First-principles data

CHC(C)OH* → CHC(C)O* + H* on Ir(100) was studied in r2SCAN+rVV10//rev-vdW-DF2 (remark: the same calculation in rev-vdW-DF2 missed its lab check), where its activation energy from the adsorbed reactant equals 1.37 eV.

the fcc Rh Σ9 (221)[1-10] symmetrical tilt grain boundary containing Ni (replacing Rh, 1.15 solute atoms per nm²) was studied in DFT (r2SCAN) (remark: the functionals differ on the solute's moment), where its magnetic moment at the Ni solute site equals 0.74 μ_B.

Within transition-state theory on r2SCAN+rVV10, the etch step CH3F(g) → CH3 (on 1 Mo) + F (on 1 Mo) (CH3F breaking its C-F bond) on Mo2N(001) (β phase, bare surface) (A = 1.44 nm² per surface cell) (remark: not checked against measurements; its electronic state is in doubt; r2SCAN+rVV10's magnetism here may be an artefact; the surface is metastable, as it has a lower form) is found to have a log10(rate/s⁻¹) per free site, from the gas at 1 Torr and 25 °C of 0.6, a log10(rate/s⁻¹) per free site, from the gas at 1 Torr and 250 °C of 1.8, a log10(rate/s⁻¹) per free site, from the gas at 1 Torr and 600 °C of 2.7, a log10 of the first-order rate constant in s⁻¹ for reaction of the adsorbed reactant at 25 °C of 2.2, a log10 of the first-order rate constant in s⁻¹ for reaction of the adsorbed reactant at 250 °C of 7.1 and a log10 of the first-order rate constant in s⁻¹ for reaction of the adsorbed reactant at 600 °C of 9.8.

Within optB86b-vdW on r2SCAN geometries, vacancy-mediated migration of germanium in tantalum aluminum carbide Ta2AlC in P6_3/mmc (Al-site substitutional–vacancy pair, vacancy also on the Al site) (remark: the same calculation in r2SCAN missed its lab check) is found to have an extrinsic diffusion activation energy (fixed vacancy concentration) of 0.49 eV.